Simulation summary

Pm-3m CsPbF3(110) on P63mc BeO(11-20); r²SCAN+rVV10 with HSE06 band edges; valence offset (film less substrate): 2.19 eV; conduction offset (film less substrate): -4.65 eV
R3̄c Ga₂O₃(0001) on a F4̄3m AlSb(111)A substrate, fit 2; r²SCAN+rVV10 with HSE06 band edges; valence offset (film less substrate): -3.76 eV; conduction offset (film less substrate): -0.680 eV
Rh(111)–scheelite-structured SrMoO₄(112) interface; r²SCAN+rVV10; spacing: 1.58 Å
I4/mcm Pt3Ge(101) on Pm-3m HoMg(111); r²SCAN+rVV10; work of separation: 4.75 J/m²; shortest distance across: 2.58 Å; contact potential: 2.55 eV
P6/mmm TiB₂(101̄2) on top of P2₁/m Zn₃Mo₂O₉(101); r²SCAN+rVV10; shortest distance across: 1.86 Å; interface dipole: -1.12 eV
Pd(111)/1L SnS junction; r²SCAN+rVV10; unrelaxed work of separation: 1.96 J/m²; spacing: 2.16 Å; work function of the contact: 5.35 eV; change of vacuum level on adding the sheet: -1.23 eV
face-centered cubic cobalt metal, (110) surface; DFT-r2SCAN; surface energy: 2.75 J/m2; vs measured: Co (Fm-3m): mean surface energy 1.95 J/m² (solid-vapour, near melting point)
I41/a SrAu2O4(112) on P63/mmc BN(0001), fit 2; r²SCAN+rVV10 with HSE06 band edges; valence offset (film less substrate): -0.604 eV; conduction offset (film less substrate): -2.99 eV
P6₃/mmc Os(0001) on top of Fm3̄m HfB₁₂(111); r²SCAN+rVV10; work of separation: 6.06 J/m²; shortest distance across: 2.27 Å; contact potential: -0.535 eV
Fm-3m Al(111) on R-3 BaSnF6(11-20); r²SCAN+rVV10 (remark: this method failed a lab check: work of separation); work of separation: 0.274 J/m²
YOI/PbI₂ bilayer; r²SCAN+rVV10; binding energy: 9.02 meV/Å²; spacing: 3.83 Å; interface dipole: -0.0121 eV
P3₁21 BaZnO₂(101̄0) with a P3̄m1 PtTe₂(0001) overlayer; r²SCAN+rVV10 with HSE06 band edges (remark: this method failed a lab check: a barrier's change between two metals on one substrate); electron barrier: 2.19 eV; hole barrier: 1.79 eV